Calculated properties

According to ωB97X-D3(BJ), the homogeneous gas reaction in which NiCl2 and SiH2I2 swap ligands to yield NiClI and SiH2ClI has a Ni-I distance (new bond in the first product) of 2.37 Å, a Ni-I Mayer bond order (new bond in the first product) of 1.31, a Hirshfeld charge on the Ni in the first product of 0.34 e, a Si-Cl distance (new bond in the second product) of 2.04 Å, a Si-Cl Mayer bond order (new bond in the second product) of 1.18 and a Hirshfeld charge on the Si in the second product of 0.30 e.